Computed values

As2SSc3 [P-3m1], ε_biax = +2.4% in the (0001) plane / LDA (remark: without LO-TO splitting) / ω_max(Γ): 301 cm-1
Se2TeZn3 [Pmm2] / PET-OMat-S (machine-learned potential) (remark: doubtful) / κl,avg (300 K): 7.878 W/mK / directionally averaged lattice thermal conductivity at 300 K without isotope scattering: 8.130 W/mK
C4GeSi4Sn [I-4], uniaxial strain ∥ [001]: +1.5% / revM06 / computed energy gap: 3.13 eV
La3O4At [P4/mmm] / AM05 / computed energy gap: 2.88 eV
Se4Te2Ti3 [P3m1], fixed Hf3Se4Te2 cell / HSE06+D3(BJ) / DOS near EF (about ±0.2 eV): 0.192 states/eV per atom
AgNiTi2 [Fm-3m] / PBEsol / formation enthalpy: -0.03 eV per atom
Nb3RuCN3 [Pm] / r²SCAN+SOC / DOS near EF (about ±0.2 eV): 0.360 states/eV per atom
AlPd2V [Fm-3m] / AM05 (remark: not the ground state) / net magnetic moment μ: 0.44 μB/atom
KRbNa2Cd2Te4 [C222] / AM05 (remark: doubtful) / one-third of the trace of the high-frequency dielectric tensor: 6.106 / long-wavelength index of refraction (isotropic average): 2.471
B3GaN4 [P3m1] / GFN1-xTB (tight binding) / volume: 7.3 Å³/atom
rhombohedral graphite (C) [R-3m] / r²SCAN+rVV10 (remark: without LO-TO splitting) / ω_max(Γ): 1590 cm-1; vs lab value: C (diamond, Fd-3m): highest zone-centre phonon 1332 cm⁻¹ (single crystal, Raman)
alpha-C2SiTi3 / WC / formation enthalpy: -0.93 eV per atom
Al2SSe2 [Cm] / r2SCAN / ρ: 3.358 g cm⁻³ / mean NN distance: 2.327 Å / unit-cell edge length a: 12.73 Å / b: 3.774 Å / c: 5.540 Å / conventional-cell β: 115.0 degrees
CdMg2S2Se [R3m], pressure: 4 GPa / rev-vdW-DF2 / volume: 23.8 Å³/atom
C4TaZr3 [Cmmm] / BLYP / volume: 13.0 Å³/atom
AgHg3 [Cmmm] / SOGGA / softest optical mode frequency at q = 0 (negative if unstable): 35.76 cm-1